Computed values

Crystal  Space group  Case  Theory  Surface energy [J/m2]
(11-20) GaAlO3 surface  R-3  7.4 Å film  PET-OMat-S+D3(BJ) (machine-learned potential)  1.93